formula & system & functional & isotropic ¹³C hyperfine coupling constant [MHz] & dipolar ¹³C hyperfine coupling constant T (A∥ = a$_{iso}$ + 2T) [MHz] & local spin population from Voronoi analysis [electrons] & s-projected spin magnetization within the atom's PAW sphere [electrons] & net p-electron spin within the atom's projector augmented-wave sphere [electrons] \\
\hline
cubic diamond (carbon) & substitutional Ni, charge -1, spin 3/2, about Td symmetry, nucleus: C with 4 C at 1.50 to 1.55 Å, 2.56 Å from the atom with the most spin, mean of 12 alike & HSE06 & -1.58 & 0.85 & 0.009 & -0.001 & -0.003 \\